DFT results

| Formula | Space group | System | Method | Remark | Result | lab value |
|---|---|---|---|---|---|---|
| TaNbPt4Al6 | I4/mmm | - | HSE06 | - | cell volume per atom 15 Å³/atom | - |
| Cs2TeBr4I2 | C2/m | - | PET-OMAD-S+D3(BJ) (machine-learned potential) | - | E_f -1.3 eV/atom | - |
| Fe2Ni2Tl | R-3m | - | optB86b-vdW | - | cell volume per atom 13 Å³/atom | - |
| Hf2Ge | I4/mcm | -1% uniaxial strain along [110] | r2SCAN | - | lowest optical phonon frequency at Γ (imaginary shown as negative) 92.83 cm⁻¹ | - |
| InP | P63/mmc | - | LDA | - | density of electronic states g(E) within roughly 0.4 eV on either side of the Fermi level 0.358 states/eV per atom; max. Γ phonon freq. (computed cell) 255.2 cm⁻¹ | - |
| Ce3InN | Pm-3m | - | PBEsol | - | E_f -0.8 eV/atom | - |
| HgSnS2 | R3m | - | optB88-vdW | - | electron effective mass m* 0.17 m_0 | - |
| ordered Ba1.5Sr0.5AuO2Cl | Cm | - | r2SCAN | without LO-TO splitting | maximum zone-center phonon frequency (no LO-TO splitting) 591 cm⁻¹ | - |
| NiLa2Ge3 | Pmm2 | - | PBEsol | without LO-TO splitting | maximum zone-center phonon frequency (no LO-TO splitting) 285 cm⁻¹ | - |
| RuW3 | Immm | - | optPBE-vdW | - | density of electronic states g(E) within roughly 0.2 eV on either side of the Fermi level 0.863 states/eV per atom; average electron speed at the Fermi level 4.153 10⁵ m/s | - |
| GaAl3As3Sb | P3m1 | -2.4% biaxial strain in the (0001) plane | GFN1-xTB (tight binding) | without LO-TO splitting | maximum zone-center phonon frequency (no LO-TO splitting) 412 cm⁻¹ | - |
| ordered CdSe0.125Te0.875 | P-4m2 | - | r2SCAN | - | E_f -0.6 eV/atom | - |
| GaCuMg4 | I422 | +1.5% biaxial strain in the (100) plane | HSE03 | - | cell volume per atom 20 Å³/atom | - |
| AuPd3Ca2 | R-3m | - | PBEsol | - | E_f -0.7 eV/atom | - |
| Fr2CaCl4 | I4/mmm | - | r2SCAN | doubtful | hole effective mass mh* harmonically averaged over directions 3.120 m_0 | - |
| W2ZrS6 | C2/m | - | optB88-vdW | - | density of electronic states g(E) within roughly 0.2 eV on either side of the Fermi level 0.297 states/eV per atom | - |
| ordered ZnS0.25Te0.75 | Amm2 | - | LDA | - | computed Eg^dir 0.444 eV | - |
| alpha-GaAgO2 | R-3m | +4.5% shear strain between [11-20] and [0001] | HSE06 | - | computed electronic band gap 2.0 eV | unstrained GaAgO2 (α, delafossite, R-3m): band gap = 2.38 eV |
| Rh5Ni | P4/mmm | - | SevenNet-0 (machine-learned potential) | - | lowest optical phonon frequency at Γ (imaginary shown as negative) 70.34 cm⁻¹ | - |
| RhBaSiO6 | P312 | - | LDA | doubtful | E_f -2.2 eV/atom | - |
| PbMn4Ba2Ge3 | Amm2 | - | PBEsol | doubtful | c-axis lattice parameter 12.34 angstrom | - |
| WZrS2Te2 | P3m1 | - | r2SCAN+rVV10 | - | cell volume per atom 24 Å³/atom | - |
| ordered Sr0.5Ca0.5La2CSn | I4/mmm | - | PBEsol | - | cell volume per atom 27 Å³/atom | - |
| CuLaOTe | P4/nmm | - | r2SCAN | - | lowest optical phonon frequency at Γ (imaginary shown as negative) 17.56 cm⁻¹ | - |